B2 NiMn / LDA (VWN) / density of states within about 0.2 eV of the Fermi level: 0.865 states/eV per atom / mean Fermi velocity: 3.139 10⁵ m/s / spin polarisation near the Fermi level: -54.83 % / largest spin moment on one atom: 3.329 μB
Cs2NaBi (#194) / r2SCAN+D4 (remark: doubtful) / hole mass (harmonic mean over directions): 0.825 m_e
IrPt2PdSi4 (#6) / r2SCAN+rVV10 / density of states within about 0.2 eV of the Fermi level: 0.218 states/eV per atom
tetrachlorogermane (GeCl4) (#121), at 6 GPa / rVV10 (remark: doubtful) / hole mass (harmonic mean over directions): 1.401 m_e